Calculated properties

When Cs₂LiSbCl₆ in #225 is calculated with DD-r2SCANH, the calculated band gap is 4.9 eV. When V₅Al in #65 is calculated with SevenNet-l3i5 (machine-learned potential), the lowest optical phonon at the zone centre (negative if imaginary) is 123.0 cm⁻¹. We ran PBEsol on LuRh₃B₂ in #191 and found that its density of states within about 0.2 eV of the Fermi level is 0.372 states/eV per atom, its Drude plasma energy (mean over directions) is 4.922 eV, its Drude plasma energy (in the basal plane) is 2.692 eV, its Drude plasma energy (along c) is 7.628 eV, its resistivity times mean free path, ρλ (mean over directions) is 12.50 10⁻¹⁶ Ω m² and its resistivity times mean free path, ρλ (in the basal plane) is 33.16 10⁻¹⁶ Ω m². We ran r2SCAN on CuSc₂CrO₆ in #12 and found that its energy of formation is -2.6 eV/atom. When TaMo5 in Cmmm is calculated with r2SCAN, the lowest optical phonon at the zone centre (negative if imaginary) is 130.4 cm⁻¹. When Ta₁₀VCr in #12 is calculated with vdW-DF3-opt1, the density of states within about 0.4 eV of the Fermi level is 1.291 states/eV per atom. We ran PBEsol on AuAgSn₄ in #10 and found that its bulk modulus is 71 GPa. When ScCd₂BiO₆ in #146 is calculated with r2SCAN, the density is 7.369 g/cm³, the mean distance to the nearest neighbour is 2.108 Å, the lattice constant a is 5.584 Å, the lattice constant c is 14.39 Å and the mean distance from the Cd site to its 3 nearest neighbours is 2.222 Å. We ran SevenNet-0 (machine-learned potential) on SrAg₂Ga in #166 (uniaxial strain ∥ [1-100]: +1.6%, transverse dimensions constant) and found that its energy relative to the unstrained cell is 1.590 meV/atom and its uniaxial stress, positive in tension is 1.246 GPa. When ordered Ge₀.₇₅Si₀.₂₅ in #160 is calculated with PET-OMAD-S (machine-learned potential), the bulk modulus is 70 GPa. When CaAl₃Au₄ in #123 is calculated with r2SCAN, the volume is 18 Å³/atom. We ran r2SCAN on Y₃Ir₂Zn in #123 (cell parameters taken from Y₃Ir₂Au) and found that its calculated band gap is 0.0 eV.